DFT results

Formula; Case; Functional; Remark; Infrared band strength per cell for out-of-plane polarisation [km/mol]
α-cristobalite SiO2(101) with a single-silanol density of 4.9 nm⁻²; "band of the bend of OH bonded to Si (mixed with the Si-O stretch of OH bonded to Si; motion of the slab's own bonds; 2 modes per cell) at the reacting site before the step O-H* + SiMe3(NMe2) → O-SiMe3* + HNMe2, simulation cell of 1.6 nm²"; GGA-PBEsol; not checked against measurements; 17